Crystal & Symmetry & Case & Functional & Remark & Result \\
\hline
BiSb3Te6 & Cm & ε_biax = +2% in the (100) plane & DFT-LDA & doubtful & density of states within about 0.2 eV of the Fermi energy 0.054 states/eV per atom \\
MnNiB2P2 & Pm & +2.4% biaxial strain in the (010) plane & DFT-LDA & - & density of states within about 0.2 eV of the Fermi energy 0.602 states/eV per atom; spin polarisation near the Fermi level -3.27 %; highest spin moment of any atom 1.195 μB \\
ordered CoP0.5As0.5 & Pmc2_1 & ε_biax = -2.4% in the (001) plane & DFT (PBE) & - & density of states within about 0.2 eV of the Fermi energy 0.475 states/eV per atom \\
Bi2NiRu & P-3m1 & - & DFT (PBE) & - & density of states within about 0.2 eV of the Fermi energy 0.711 states/eV per atom; average band velocity magnitude at E_F 4.901 10⁵ m/s \\
ClGe2Sc3 & P-3m1 & - & rSCAN & - & density of states within about 0.2 eV of the Fermi energy 0.232 states/eV per atom \\
silver aluminium telluride & P-3m1 & ε_biax = -1.5% in the (0001) plane & DFT (PBEsol) & - & density of states within about 0.2 eV of the Fermi energy 0.188 states/eV per atom; average band velocity magnitude at E_F 5.258 10⁵ m/s; energy difference ΔE with respect to the unstrained lattice 2.862 meV/atom; mean biaxial stress (tension positive) -1.284 GPa \\
TaMo & Cmmm & +1.2% shear strain between [100] and [010] & LAK & - & density of states within about 0.2 eV of the Fermi energy 0.754 states/eV per atom; average band velocity magnitude at E_F 6.178 10⁵ m/s; energy difference ΔE with respect to the unstrained lattice 0.203 meV/atom; shear component of the stress tensor 0.346 GPa \\
GeSiSn & Imm2 & uniaxially strained by +2% along [100] & DFT (PBE) & - & density of states within about 0.2 eV of the Fermi energy 0.071 states/eV per atom; energy difference ΔE with respect to the unstrained lattice 2.258 meV/atom; uniaxial tensile stress (negative in compression) 1.506 GPa \\